{"formula": "amorphous In-Ga-O with In:Ga = 1:5", "case": "O atom (bonded to 1 In and 2 Ga; 3.87 Å from the defect) at an O vacancy holding one H (charge -1; as H on metal; the missing O was bonded to 1 In and 2 Ga; nearest metals Ga at 1.7 Å, In at 1.8 Å, Ga at 2.2 Å, Ga at 3.2 Å and Ga at 3.3 Å)", "xc": "HSE06 on r2SCAN geometries", "remark": "such values missed their lab check; a learned potential made the glass; metals trap two of the electrons, and in HSE06 such forms are almost never as stable as charge +1; the sign means little, as η is near 1", "¹⁷O quadrupole coupling constant (C_Q) [MHz]": -5.27}
{"formula": "amorphous Ga-Zn oxide (Ga:Zn = 1:2)", "case": "O atom (bonded to 1 Ga and 3 Zn; 2.77 Å from the defect) at an O vacancy holding one H (charge -1; as H on metal; the missing O was bonded to 4 Zn; nearest metals Zn at 1.7 Å, Zn at 2.0 Å, Zn at 2.3 Å, Zn at 2.7 Å and Zn at 3.3 Å)", "xc": "LAK on r2SCAN geometries", "remark": "such values missed their lab check; a learned potential made the glass; it may ionize in a larger cell; metals trap two of the electrons, and in HSE06 such forms are almost never as stable as charge +1; includes a lasting rearrangement of the glass", "¹⁷O quadrupole coupling constant (C_Q) [MHz]": -3.94}
{"formula": "amorphous In-Ga-O with In:Ga = 1:1", "case": "O atom (bonded to 3 In and 1 Ga at 2.03 to 2.32 Å), non-defective cell, melt-quench realization 8", "xc": "DFT (r2SCAN)", "remark": "such values missed their lab check; a learned potential made the glass", "¹⁷O quadrupole coupling constant (C_Q) [MHz]": -3.11, "η (EFG)": 0.38}
{"formula": "amorphous Ga-Zn-O with Ga:Zn = 2:1", "case": "O atom (bonded to 2 Ga and 1 Zn; 3.93 Å from the defect) at interstitial H (charge -1; as a hydroxyl; nearest metals Zn at 2.4 Å, Ga at 2.4 Å, Ga at 2.4 Å, Zn at 2.5 Å and Ga at 2.6 Å)", "xc": "LAK on r2SCAN geometries", "remark": "such values missed their lab check; a learned potential made the glass; metals trap two of the electrons; includes a lasting rearrangement of the glass", "¹⁷O quadrupole coupling constant (C_Q) [MHz]": -4.94}
{"formula": "amorphous InGaZnO_x (In/Ga/Zn molar ratio 2/1/3)", "case": "O atom (bonded to 1 In and 2 Ga; 2.56 Å from the defect) at interstitial H (charge -1; as a hydroxyl; nearest metals Zn at 2.5 Å, Zn at 2.6 Å, In at 2.8 Å, Ga at 3.0 Å and In at 3.2 Å)", "xc": "LAK on r2SCAN geometries", "remark": "such values missed their lab check; a learned potential made the glass; it may ionize in a larger cell; metals trap two of the electrons, and in HSE06 such forms are almost never as stable as charge +1; includes a lasting rearrangement of the glass", "¹⁷O quadrupole coupling constant (C_Q) [MHz]": 4.67}
{"formula": "amorphous In-Ga-Zn oxide (In:Ga:Zn = 5:1:6)", "case": "O atom (bonded to 2 In and 2 Zn; 3.05 Å from the defect) at interstitial H (charge -1; as a hydroxyl; nearest metals In at 2.6 Å, In at 2.6 Å, In at 2.6 Å, Ga at 2.7 Å and Zn at 2.9 Å)", "xc": "LAK on r2SCAN geometries", "remark": "such values missed their lab check; a learned potential made the glass; it may ionize in a larger cell; metals trap two of the electrons, and in HSE06 such forms are almost never as stable as charge +1; includes a lasting rearrangement of the glass", "¹⁷O quadrupole coupling constant (C_Q) [MHz]": 2.62}
{"formula": "a-InGaZnO4 (low density, 4.75 g/cc)", "case": "O atom (bonded to 1 In, 1 Ga and 1 Zn; 3.29 Å from the defect) at an O vacancy (charge 0; the missing O was bonded to 2 In and 1 Ga; nearest metals In at 1.5 Å, Ga at 1.7 Å, Zn at 2.5 Å, In at 2.7 Å and Ga at 3.0 Å)", "xc": "LAK on r2SCAN geometries", "remark": "such values missed their lab check; a learned potential made the glass; includes a lasting rearrangement of the glass", "¹⁷O quadrupole coupling constant (C_Q) [MHz]": 4.49}
{"formula": "amorphous InGaZnO_x (In/Ga/Zn molar ratio 1/1/4)", "case": "O atom (of a hydroxyl; neighbours Zn at 2.03 Å (which has 4 O), Zn at 2.04 Å (4 O), Zn at 2.14 Å (4 O); H at 0.985 Å; 0.98 Å from the defect) at interstitial H (charge -1; as a hydroxyl; nearest metals Zn at 2.5 Å, Zn at 2.5 Å, Zn at 2.5 Å, Zn at 2.8 Å and Ga at 3.2 Å)", "xc": "HSE06 on r2SCAN geometries", "remark": "such values missed their lab check; a learned potential made the glass; it may ionize in a larger cell; metals trap two of the electrons, and in HSE06 such forms are almost never as stable as charge +1", "¹⁷O quadrupole coupling constant (C_Q) [MHz]": -5.01, "η (EFG)": 0.25}
{"formula": "amorphous In-Ga oxide (In:Ga = 2:1)", "case": "O atom (bonded to 2 In and 1 Ga; 3.27 Å from the defect) at interstitial H (charge -1; as a hydroxyl; nearest metals In at 2.5 Å, Ga at 2.7 Å, In at 2.8 Å, In at 2.8 Å and Ga at 2.9 Å)", "xc": "DFT (r2SCAN)", "remark": "such values missed their lab check; a learned potential made the glass; it may ionize in a larger cell; metals trap two of the electrons, and in HSE06 such forms are almost never as stable as charge +1; includes a lasting rearrangement of the glass", "¹⁷O quadrupole coupling constant (C_Q) [MHz]": 4.10, "η (EFG)": 0.56}
{"formula": "amorphous In-Ga-Zn oxide (In:Ga:Zn = 1:4:1)", "case": "O atom (neighbours Zn at 1.92 Å (which has 3 O), In at 1.99 Å (5 O), In at 2.15 Å (6 O); 2.84 Å from the defect) at interstitial H (charge -1; as H on metal; nearest metals Zn at 1.7 Å, Zn at 1.7 Å, Ga at 2.6 Å, Ga at 3.1 Å and In at 3.3 Å)", "xc": "HSE06 on r2SCAN geometries", "remark": "such values missed their lab check; a learned potential made the glass; usually not the lowest form at this charge", "¹⁷O quadrupole coupling constant (C_Q) [MHz]": 4.86, "η (EFG)": 0.81}
{"formula": "amorphous In-Zn-O with In:Zn = 1:5", "case": "O atom (neighbours Zn at 1.93 Å (which has 3 O), Zn at 1.94 Å (4 O), Zn at 2.01 Å (4 O), Zn at 2.13 Å (4 O); 1.95 Å from the defect) at an O vacancy (charge +2; the missing O was bonded to 4 Zn; nearest metals Zn at 2.1 Å, Zn at 2.4 Å, Zn at 2.5 Å, Zn at 3.1 Å and Zn at 3.2 Å)", "xc": "DFT (r2SCAN)", "remark": "such values missed their lab check; a learned potential made the glass; includes a lasting rearrangement of the glass; the sign means little, as η is near 1", "¹⁷O quadrupole coupling constant (C_Q) [MHz]": 1.69, "η (EFG)": 0.95}
{"formula": "amorphous In-Ga-Zn oxide (In:Ga:Zn = 3:1:1)", "case": "O atom (bonded to 3 In and 1 Zn; 2.58 Å from the defect) at an O vacancy holding one H (charge +1; as H on metal; the missing O was bonded to 4 In; nearest metals In at 2.1 Å, In at 2.2 Å, In at 2.6 Å, In at 2.6 Å and In at 3.7 Å)", "xc": "HSE06 on r2SCAN geometries", "remark": "such values missed their lab check; a learned potential made the glass", "¹⁷O quadrupole coupling constant (C_Q) [MHz]": 2.73}
{"formula": "amorphous InGaZnO_x (In/Ga/Zn molar ratio 2/1/2)", "case": "O atom (bonded to 1 In, 1 Ga and 2 Zn at 1.80 to 2.23 Å), non-defective cell, melt-quench realization 6", "xc": "HSE06 on r2SCAN geometries", "remark": "such values missed their lab check; a learned potential made the glass", "¹⁷O quadrupole coupling constant (C_Q) [MHz]": -2.79}
{"formula": "amorphous In-Ga-Zn oxide (In:Ga:Zn = 1:3:6)", "case": "O atom (bonded to 2 In and 2 Zn at 1.98 to 2.33 Å), defect-free, quenched sample 5", "xc": "HSE06 on r2SCAN geometries", "remark": "such values missed their lab check; a learned potential made the glass", "¹⁷O quadrupole coupling constant (C_Q) [MHz]": 4.14}
{"formula": "amorphous InGaZnO_x (In/Ga/Zn molar ratio 3/2/1)", "case": "O atom (bonded to 2 In, 1 Ga and 1 Zn; 3.88 Å from the defect) at an O vacancy holding two H (charge +2; as one H on metal and a hydroxyl; the missing O was bonded to 2 In, 1 Ga and 1 Zn; nearest metals Zn at 1.8 Å, Ga at 1.9 Å, In at 2.8 Å, In at 2.8 Å and In at 3.2 Å)", "xc": "HSE06 on r2SCAN geometries", "remark": "such values missed their lab check; a learned potential made the glass", "¹⁷O quadrupole coupling constant (C_Q) [MHz]": 2.71}
{"formula": "amorphous In-Zn-O with In:Zn = 5:1", "case": "O atom (bonded to 3 In and 1 Zn; 3.84 Å from the defect) at interstitial H (charge -1; as a hydroxyl; nearest metals In at 2.6 Å, In at 2.7 Å, In at 2.7 Å, In at 3.0 Å and In at 3.1 Å)", "xc": "LAK on r2SCAN geometries", "remark": "such values missed their lab check; a learned potential made the glass; it may ionize in a larger cell; metals trap two of the electrons, and in HSE06 such forms are almost never as stable as charge +1; includes a lasting rearrangement of the glass", "¹⁷O quadrupole coupling constant (C_Q) [MHz]": -2.32}